{"formula": "4H-SiC", "sg": "P63mc", "case": "interstitial B, 4H polytype, charge +1", "xc": "r2SCAN + T-matrix", "remark": "not checked against measurements; the defect's scattering is probably a little low; a charged defect's resonance can depend on the cell's size", "lowest resonant phonon-scattering frequency (sharp or broad, from the scattering phase shifts) [THz]": 7.1}